Computed values

Compound & Space group & Method & Remark & Mixing energy relative to Ge₃As₂P and Ge₃As₂Sb in the C2/m structure [meV per atom] \\
\hline
Ge₆As₄SbP & Cm, no. 8 & r²SCAN & doubtful: it includes the strain energy of another functional's geometry & 4.498 \\